We ran MACE-MPA-0+D3(BJ) (machine-learned potential) on Sn₄TeS₇ in P3m1 ((0001) plane strained biaxially by +1.5%) and found that its lowest q = 0 optical phonon frequency ν_opt (minus sign if imaginary) is 66.30 cm^-1.
When Te₂O₂SeS in Pm ((001) plane strained biaxially by +1%) is calculated with HSE06+D3, the a-axis length is 4.459 Å, the b is 3.628 Å, the c-axis lattice parameter is 7.680 Å, the crystallographic density Dx is 5.365 g cm⁻³, the mean nearest-neighbor separation is 2.121 Å and the shortest bond length from S to its first coordination sphere is 2.494 Å.
When In₈AlGaP₆As₄ in C2 is calculated with DFT (r2SCAN), the mean distance between the arsenic site and the 4 closest atoms is 2.584 Å.
We ran DFT-PBEsol on Cu₂ZnSiS₂Se₂ in P1 and found that its directionally averaged hole effective mass (harmonic mean) is 0.426 m_e.
When TiNi3SiGe in P-6m2 is calculated with DFT (r2SCAN), the cell volume per atom is 12 A^3/atom.
We ran DFT (r2SCAN) on EuCuBi in P6₃/mmc and found that its enthalpy of formation is -0.6 eV atom⁻¹.
When CsCuGeF₆ in P312 is calculated with PBEsol+D3(BJ), the cell volume per atom is 18 A^3/atom.
When HfTiAsB in P63mc is calculated with revTPSS, the N(E) within ~0.2 eV of EF is 0.336 states/eV per atom.
When VSn₂PtS₈ in P3̄m1 (nonmagnetic calculation) is calculated with r²SCAN+rVV10, the energy relative to the ferromagnetically initialized configuration is 308.3 meV per V atom.
When La₃Cu in Cmcm is calculated with DFT (LDA), the N(E) within ~0.2 eV of EF is 1.245 states/eV per atom.
We ran DFT-PBEsol on WFe4 in I4/m (remark: doubtful) and found that its lowest q = 0 optical phonon frequency ν_opt (minus sign if imaginary) is 171.3 cm^-1.
When YBO₂Se in Cmc2₁ (+1.2% uniaxial deformation along [010]) is calculated with hybrid DFT (HSE06) (remark: doubtful), the directionally averaged hole effective mass (harmonic mean) is 0.691 m_e.